Crystal  Symmetry  Case  Method  Remark  Result
Al₃Zn₂  P3̄m1, No. 164  neutral boron at an interstitial site, 35 atoms/cell  PBEsol  -  D(E) averaged from about 0.4 eV below to about 0.4 eV above EF 0.330 states/eV per atom
Hf₄S₃Se₃Te₂  P1, No. 1  neutral tellurium-on-selenium antisite defect (site 2 of 3), 24 atoms/cell  HSE06+D3(BJ)  -  D(E) averaged from about 0.4 eV below to about 0.4 eV above EF 0.129 states/eV per atom
NbMoAl6  C2/m  Ta substituting for Nb, 1 in 4  HSE06  -  D(E) averaged from about 0.4 eV below to about 0.4 eV above EF 0.146 states/eV per atom; spin polarization P close to the Fermi level 13.23 %; net spin magnetic moment per cell 2.727 Bohr magnetons; maximum local spin moment 0.594 Bohr magnetons
Ge₃Si₁₀Sn  R3m, No. 160  indium substituting for germanium (site 2 of 3), on 1 of 9 sublattice sites  HSE06  -  D(E) averaged from about 0.4 eV below to about 0.4 eV above EF 0.067 states/eV per atom
Al₃As₂GaN₂  P3m1, No. 156  tellurium substituting for arsenic (next to 4 Al), on 1 of 8 sublattice sites  MS2  -  D(E) averaged from about 0.4 eV below to about 0.4 eV above EF 0.074 states/eV per atom
Ge₄Nb₃Ni₄W  Pm, No. 6  -  HSE06  -  D(E) averaged from about 0.4 eV below to about 0.4 eV above EF 0.369 states/eV per atom; energy of mixing ΔE_mix (reference states: NbNiGe and WNiGe, both in space group Pnma) -6.927 meV per atom
InPdU  P31m, No. 157  neutral indium-on-palladium antisite defect (next to 6 In and 3 U), 27 atoms/cell  HSE03  -  D(E) averaged from about 0.4 eV below to about 0.4 eV above EF 0.558 states/eV per atom; spin polarization P close to the Fermi level 27.97 %; net spin magnetic moment per cell 23.32 Bohr magnetons; maximum local spin moment 2.610 Bohr magnetons
AlMg₂Rh₄Si  P4/mmm, No. 123  -  MS-B86bl  -  D(E) averaged from about 0.4 eV below to about 0.4 eV above EF 0.180 states/eV per atom
Sn3SbBi3  P-1  neutral Sn vacancy (site 2 of 3), 28-atom cell  PBEsol  -  D(E) averaged from about 0.4 eV below to about 0.4 eV above EF 0.552 states/eV per atom
Bi₅HfLa₃  P6₃/mcm, No. 193  -  TPSS  -  D(E) averaged from about 0.4 eV below to about 0.4 eV above EF 0.394 states/eV per atom
Al₂NiRh  P4/mmm, No. 123  neutral rhodium-on-aluminum antisite defect (site 1 of 2), 24 atoms/cell  r²SCAN+rVV10  doubtful: the average over energy may be far from the value at the Fermi level itself, and can even change the other way  D(E) averaged from about 0.4 eV below to about 0.4 eV above EF 0.486 states/eV per atom
CoRhZr₄  I422, No. 97  neutral boron at an interstitial site, 24 atoms/cell  HSE06  -  D(E) averaged from about 0.4 eV below to about 0.4 eV above EF 0.779 states/eV per atom
Ag₂Al₉Ti  P4/mmm, No. 123  gallium substituting for aluminum (site 4 of 4), 2.78% Ga-doped  LDA  -  D(E) averaged from about 0.4 eV below to about 0.4 eV above EF 0.409 states/eV per atom
Au₄Ba₃Mg₄  Immm, No. 71  neutral boron at an interstitial site, 33 atoms/cell  optB88-vdW  -  D(E) averaged from about 0.4 eV below to about 0.4 eV above EF 0.538 states/eV per atom
AsMgRu  Pnma, No. 62  neutral nitrogen at an interstitial site, 24 atoms/cell  HSE06  -  D(E) averaged from about 0.4 eV below to about 0.4 eV above EF 0.296 states/eV per atom
MoTiV₄  Cmmm, No. 65  -  PBEsol  -  D(E) averaged from about 0.4 eV below to about 0.4 eV above EF 1.344 states/eV per atom; G_VRH 56.24 GPa; polycrystalline Young's modulus (Hill) 153.6 GPa; highest Gamma-point phonon wavenumber of the calculated cell 286.3 cm⁻¹; energy of mixing ΔE_mix (reference states: V₅Mo and Ti₅Mo, both in space group Cmmm) 17.02 meV per atom; Poisson's ratio (Voigt–Reuss–Hill average) 0.365